Calculated properties

Cd2Sn2AsP3 (C2) by derived from AMSET without the carriers' screening of phonons (r2SCAN's bands fitted to HSE06's, with spin-orbit coupling), and from the phonons' Boltzmann equation (r2SCAN) → peak n-type ZT at 300 K with the calculated lattice thermal conductivity 0.0171
AlScCO (R-3m, no. 166), temperature: 300 by derived from AMSET without the carriers' screening of phonons (r2SCAN's bands fitted to HSE06's, with spin-orbit coupling), and from the phonons' Boltzmann equation (r2SCAN) → peak n-type ZT at 300 K with the calculated lattice thermal conductivity 0.0316
CeSr3S7 (Imm2, no. 44) by derived from AMSET without the carriers' screening of phonons (r2SCAN's bands fitted to HSE06's, with spin-orbit coupling), and from the phonons' Boltzmann equation (r2SCAN+rVV10) → peak n-type ZT at 300 K with the calculated lattice thermal conductivity 0.015
kesterite ZnAg2GeS4 by derived from AMSET without the carriers' screening of phonons (r2SCAN's bands fitted to HSE06's, with spin-orbit coupling), and from the phonons' Boltzmann equation (r2SCAN+rVV10) → peak n-type ZT at 300 K with the calculated lattice thermal conductivity 0.121
Cu2GaAlSe4 (I-4) by derived from AMSET without the carriers' screening of phonons (r2SCAN's bands fitted to HSE06's, with spin-orbit coupling), and from the phonons' Boltzmann equation (r2SCAN) → peak n-type ZT at 300 K with the calculated lattice thermal conductivity 0.0216